Simulation summary

formula & space group & system & method & result \\
\hline
tetragonal MnCoCaGe2 & I-4m2 & (100) slab, t_film = 3.9 Å & HSE06 hybrid DFT & net moment 1.20 μB/atom \\
hexagonal In4AuPdLa12 & P-62m & - & HISS & volume 32.8 Å³/atom \\